DFT results

interface between NbRh3 and germanium (110)
functional: r2SCAN with HSE06 band edges
remark: this method failed its lab check
Schottky barrier Φ_n: 0.59 eV
Schottky barrier Φ_p: 0.06 eV

interface between PtSn2 and c-BN (110)
functional: r2SCAN with HSE06 band edges
remark: this method failed its lab check
Schottky barrier Φ_n: 2.18 eV
Schottky barrier Φ_p: 3.60 eV

a-Be0.9Si0.1O1.1/silicon heterojunction
functional: r2SCAN with hybrid band edges
remark: a learned potential made the glass; this method failed its lab check
conduction band offset (Be0.9Si0.1O1.1 minus Si): 2.328 eV
valence band offset (barrier for holes from Si into Be0.9Si0.1O1.1): 5.038 eV

interface between RhIn and InGaP2 (001)
functional: r2SCAN with HSE06 band edges
remark: this method failed its lab check
Schottky barrier Φ_n: 0.86 eV
Schottky barrier Φ_p: 0.87 eV